DFT results

Q: What does PBEsol give for Hf2NbVN4 in Cm, No. 8?
A: The K0 is 271 GPa.

Task: estimate the PET-OMat-S (machine-learned potential) result for Pd2NiTe4 in C2/m.
Answer: K0 76 GPa

Q: What does PET-OMat-S (machine-learned potential) give for Ba4Zn6TlGaSn8 in I-42m, No. 121?
A: The K0 is 40 GPa.

Task: estimate the PET-OMat-S (machine-learned potential) result for FePdNi3 in P-1.
Answer: K0 176 GPa

Q: What does HSE06+D3(BJ) give for ordered HfSe1.75S0.25 in Pm, No. 6?
A: The K0 is 43 GPa.

Task: estimate the PBEsol result for Ca2AgIn in Fm-3m, No. 225.
Answer: K0 41 GPa

Task: estimate the PBEsol result for CaY2O4 in Fd-3m, No. 227.
Answer: K0 120 GPa

Q: What does rVV10 give for WMo3S3Te5 in Pm?
A: The K0 is 42 GPa.

Q: What does PBEsol give for V2MoSi in P42/mmc, No. 131?
A: The K0 is 230 GPa.

Q: What does MACE-MPA-0 (machine-learned potential) give for Co2Ni3Al5 in C2/m?
A: The K0 is 176 GPa.

Task: estimate the r2SCAN result for Mo6CuPt in Pm-3, No. 200.
Answer: K0 268 GPa

Task: estimate the MACE-MPA-0 (machine-learned potential) result for VInGa3 in R-3m.
Answer: K0 65 GPa

Q: What does PET-OMat-S (machine-learned potential) give for RuPtNi3Al5 in P4mm, No. 99?
A: The K0 is 169 GPa.

Q: What does EAM (force field) give for Ti3MoCo2 in Cmmm?
A: The K0 is 133 GPa.

Q: What does HSE06 give for Nb2Rh9Zn in P4/mmm, No. 123?
A: The K0 is 260 GPa.

Q: What does PBEsol give for Co2Pt2NiAl in P4mm, No. 99?
A: The K0 is 224 GPa.

Task: estimate the PBEsol result for Ti3Nb2Al2 in R-3m, No. 166.
Answer: K0 135 GPa

Q: What does r2SCAN give for Pd6Pt2ZnCd3 in I4mm, No. 107?
A: The K0 is 160 GPa.

Q: What does EAM (force field) give for Ag3Cu2Al2 in R3m?
A: The K0 is 120 GPa.

Q: What does PET-MAD-S 1.6 (machine-learned potential) give for MgTi2Ga2 in P4/mbm, No. 127?
A: The K0 is 94 GPa.

Q: What does EAM (force field) give for Ti2CoAl in R3m, No. 160 (remark: doubtful: it relaxed to a cell whose proportions differ from the given one's by over 8%)?
A: The K0 is 99 GPa.

Task: estimate the PBEsol result for La3Ru2Cu4 in C2/m.
Answer: K0 88 GPa

Task: estimate the PET-MAD-S 1.6 (machine-learned potential) result for Hf4NbMoC6 in Amm2, No. 38.
Answer: K0 244 GPa

Q: What does CHGNet 0.3.0 (machine-learned potential) give for WSi3O8 in C222?
A: The K0 is 189 GPa.

Q: What does PBEsol give for Y3Pt2Ni in P4/mmm?
A: The K0 is 112 GPa.

Q: What does PBEsol give for CsSnSb in P63mc, No. 186?
A: The K0 is 23 GPa.

Task: estimate the MACE-MPA-0 (machine-learned potential) result for Cr3MoFe2 in Amm2.
Answer: K0 192 GPa

Q: What does MACE-MPA-0 (machine-learned potential) give for MgSnSb2 in I-42d?
A: The K0 is 44 GPa.

Q: What does HSE06 give for ZnCdHgS3 in Cc?
A: The K0 is 64 GPa.

Q: What does N12 give for Mg2ZnHgSi4As8 in Pm, No. 6?
A: The K0 is 59 GPa.

Task: estimate the PET-OMat-S (machine-learned potential) result for FeCoPt2 in Pmmm, No. 47.
Answer: K0 68 GPa

Q: What does PBEsol give for CdHgZn3Te5 in R3m, No. 160?
A: The K0 is 46 GPa.